DFT results

Crystal, System, Method, Remark, ¹⁷O QCC (C_Q) [MHz]
a-InGaZnO4, "O atom (bonded to 2 In, 1 Ga and 1 Zn; 3.13 Å from the defect) at an O vacancy holding one H (charge +1; as H on metal; the missing O was bonded to 2 In and 1 Zn; nearest metals In at 2.0 Å, In at 2.2 Å, Zn at 2.6 Å, Ga at 3.4 Å and Ga at 3.6 Å)", LAK on r2SCAN geometries, "such values missed their lab check; a learned potential made the glass; includes a lasting rearrangement of the glass; the sign means little, as η is near 1", 2.96